Calculated properties

r2SCAN+U shifted to the HSE06 gap run on Fe₂Ti₂O₇ (C2/m) finished: direct optical absorption onset E_onset at 1 μm⁻¹ = 3.81 eV, calculated absorption edge offset above Eg = 0.15 eV, direct optical absorption onset E_onset at 10 μm⁻¹ = 4.13 eV, α_direct at λ = 589 nm = 0.00 per μm, η_max of an ideal 0.5 μm thick solar cell (direct transitions only) = 0.3 %
r2SCAN+rVV10 shifted to the HSE06 gap run on Cs₃Ag₂PuCl₈ (C2/m) finished: direct optical absorption onset E_onset at 1 μm⁻¹ = 4.63 eV, calculated absorption edge offset above Eg = 1.14 eV, direct optical absorption onset E_onset at 10 μm⁻¹ = 5.84 eV, α_direct at λ = 589 nm = 0.00 per μm, η_max of an ideal 0.5 μm thick solar cell (direct transitions only) = 0.3 %